Calculated properties

Within ωB97M-V/SMD//B3LYP-D4, OH⁻ attack on SiH(SiH3)2–Cl (molecular model of silicon after a halogen etch) in water with rupture of the Si–Cl bond (direct mechanism with no adduct intermediate, 3 additional explicit waters, etchant concentration 1 mol/L) (remark: this method missed its lab check; no saddle was found, so a constrained structure stands in for it; in ωB97M-V/SMD it lies below a neighboring minimum, so is no barrier from that side) is found to have a Gibbs energy of the transition state relative to the separated reactants (Si-O forms, Si-Cl breaks and H transfer, 25 °C) of 35.4 kJ/mol.
the aqueous cleavage of the Sn-O bond of Sn(OH)3-OSi(OH)3 (a cluster model of a silicate of Sn) by water (3 further explicit waters, in pure water, hydrolysis) was studied in r2SCAN-D4/SMD//B3LYP-D4 (remark: this method missed its lab check; no saddle was found, so a constrained structure stands in for it; includes the metal's uptake of water; the metal may hold too few waters; forms with a further bridge, which can be much lower, were left out), where its Gibbs energy of the transition state relative to the separated reactants (Sn-O breaks, 25 °C) equals -11.1 kJ/mol.
the reaction in which Br2 oxidizes the Si-Si bond of the silicon model cluster Si(OH)3-SiH3 in water (etchant conc. 1 M, single-step oxidation, 3 added explicit H₂O) was studied in ωB97M-V/C-PCM//B3LYP-D4 (remark: this method missed its lab check), where its Gibbs energy of the transition state relative to the separated reactants (2 Si-Br bonds form, Si-Si breaks and Br-Br breaks, 25 °C) equals 82.2 kJ/mol and its Gibbs energy of the product complex relative to the separated reactants (25 °C) equals -347.1 kJ/mol.
the aqueous oxidation of the Ge-Ge bond of GeH(GeH3)(SiH3)-GeH3 (a cluster model of SiGe) by HO2⁻ (etchant conc. 1 M, single-step oxidation, 3 added explicit H₂O) was studied in ωB97M-V/C-PCM//B3LYP-D4 (remark: this method missed its lab check; probably too high, as this functional overestimates saddles with a long O-O bond), where its Gibbs energy of the transition state relative to the separated reactants (2 Ge-O bonds form, Ge-Ge breaks and O-O breaks, 25 °C) equals 116.7 kJ/mol.
Y–O bond cleavage in YCl2(H2O)-OY(OH)2(H2O) (a cluster model of Y2O3) by OH⁻ in aqueous solution (with 3 extra water molecules treated explicitly, 1 mol L⁻¹ etchant, via hydrolysis) was studied in ωB97M-V/C-PCM//B3LYP-D4 (remark: this method missed its lab check; in ωB97M-V/SMD it lies below a neighboring minimum, so is no barrier from that side; includes the metal's uptake of water; the metal may hold too few waters; forms with a further bridge, which can be much lower, were left out), where its Gibbs energy of the transition state relative to the separated reactants (Y-O breaks, 25 °C) equals -82.7 kJ/mol.
Within PBE0-D3(BJ)/SMD//B3LYP-D4, OH⁻ attack on SiH2(SiH3)–Br (molecular model of silicon after a halogen etch) in water with rupture of the Si–Br bond (direct mechanism with no adduct intermediate, 3 additional explicit waters, etchant concentration 1 mol/L) (remark: this method missed its lab check; no saddle was found, so a constrained structure stands in for it) is found to have a Gibbs energy of the transition state relative to the separated reactants (Si-O forms, Si-Br breaks and H transfer, 25 °C) of 32.1 kJ/mol.
the aqueous oxidation of the Ge-H bond of GeH(GeH3)2-H (a cluster model of germanium) by H2O2 (3 further explicit waters, etchant at 1 mol/L, one-step oxidation) was studied in ωB97M-V/SMD//B3LYP-D4 (remark: this method missed its lab check; probably too high, as this functional overestimates saddles with a long O-O bond), where its Gibbs energy of the transition state relative to the separated reactants (Ge-O forms, H-O forms, Ge-H breaks, O-O breaks and 4 H transfers, 25 °C) equals 159.6 kJ/mol.
the aqueous cleavage of the Sn-O bond of Sn(OH)3-OSi(OH)3 (a cluster model of a silicate of Sn) by OH⁻ (3 further explicit waters, etchant at 1 mol/L, hydrolysis) was studied in r2SCAN-D4/SMD//B3LYP-D4 (remark: this method missed its lab check; no saddle was found, so a constrained structure stands in for it; includes the metal's uptake of water; the metal may hold too few waters; forms with a further bridge, which can be much lower, were left out), where its Gibbs energy of the transition state relative to the separated reactants (Sn-O breaks, 25 °C) equals -74.6 kJ/mol.
Within ωB97M-V/C-PCM//B3LYP-D4, the Ge(GeH3)(OH)2-H + H2O2 reaction (Ge–H oxidation, aqueous, Ge cluster model) (etchant conc. 1 M, single-step oxidation, 3 added explicit H₂O) (remark: this method missed its lab check; probably too high, as this functional overestimates saddles with a long O-O bond) is found to have a Gibbs energy of the transition state relative to the separated reactants (Ge-O forms, H-O forms, Ge-H breaks, O-O breaks and 4 H transfers, 25 °C) of 159.3 kJ/mol.
the aqueous-phase reaction in which HO2⁻ oxidizes the Ge-Ge bond of the germanium model cluster GeH2(GeH3)-GeH3 (etchant conc. 1 M, single-step oxidation, 3 added explicit H₂O) was studied in ωB97M-V/C-PCM//B3LYP-D4 (remark: this method missed its lab check; probably too high, as this functional overestimates saddles with a long O-O bond), where its Gibbs energy of the transition state relative to the separated reactants (2 Ge-O bonds form, Ge-Ge breaks, O-O breaks and H transfer, 25 °C) equals 113.5 kJ/mol.
the oxidation of the Ge–Si bond in the SiGe cluster model Ge(SiH3)(OH)2-SiH3 by H2O2 in aqueous solution (no further explicit waters, etchant at 1 mol/L, one-step oxidation) was studied in ωB97M-V/C-PCM//B3LYP-D4 (remark: this method missed its lab check; probably too high, as this functional overestimates saddles with a long O-O bond), where its Gibbs energy of the transition state relative to the separated reactants (Ge-O forms, Si-O forms, Ge-Si breaks, O-O breaks and H transfer, 25 °C) equals 160.4 kJ/mol.
the Ge(GeH3)3-H + CH3CO3H reaction (Ge–H oxidation in water, Ge cluster model) (etchant conc. 1 M, single-step oxidation, 3 added explicit H₂O) was studied in ωB97M-V/C-PCM//B3LYP-D4 (remark: this method missed its lab check; probably too high, as this functional overestimates saddles with a long O-O bond), where its Gibbs energy of the transition state relative to the separated reactants (Ge-O forms, H-O forms, Ge-H breaks and O-O breaks, 25 °C) equals 137.2 kJ/mol.
Within PBE0-D3(BJ)/SMD//B3LYP-D4, HF-induced Si-Br cleavage in SiH(SiH3)2-Br (halogen-etched Si cluster model, aqueous) (direct mechanism with no adduct intermediate, 3 additional explicit waters, etchant concentration 1 mol/L) (remark: this method missed its lab check; in ωB97M-V/SMD it lies below a neighboring minimum, so is no barrier from that side) is found to have a Gibbs energy of the transition state relative to the separated reactants (Si-F forms, Si-Br breaks and 2 H transfers, 25 °C) of 30.9 kJ/mol.
the aqueous cleavage of the Hf-O bond of HfF3-OSi(OH)3 (a cluster model of a silicate of Hf) by water (hydrolysis in pure H₂O, 3 explicit waters in addition to the reactants) was studied in ωB97M-V/C-PCM//B3LYP-D4 (remark: this method missed its lab check; no saddle was found, so a constrained structure stands in for it; includes the metal's uptake of water; the metal may hold too few waters; forms with a further bridge, which can be much lower, were left out), where its Gibbs energy of the transition state relative to the separated reactants (Hf-O breaks, 25 °C) equals -31.8 kJ/mol.
the aqueous oxidation of the Ge-Ge bond of GeH2(GeH3)-GeH3 (a cluster model of germanium) by H2O2 with F⁻ (3 additional explicit water molecules, 1 M preassociated etchant, single-step oxidation) was studied in ωB97M-V/SMD//B3LYP-D4 (remark: this method missed its lab check; probably too high, as this functional overestimates saddles with a long O-O bond), where its Gibbs energy of the transition state relative to the separated reactants (2 Ge-O bonds form, Ge-Ge breaks, O-O breaks and 2 H transfers, 25 °C) equals 171.9 kJ/mol.
the aqueous oxidation of the Si-H bond of Si(SiH3)3-H (a cluster model of silicon) by peracetic acid with HF (3 additional explicit water molecules, 1 M preassociated etchant, single-step oxidation) was studied in ωB97M-V/C-PCM//B3LYP-D4 (remark: this method missed its lab check; probably too high, as this functional overestimates saddles with a long O-O bond), where its Gibbs energy of the transition state relative to the separated reactants (Si-O forms, H-O forms, Si-H breaks, O-O breaks and 4 H transfers, 25 °C) equals 147.6 kJ/mol.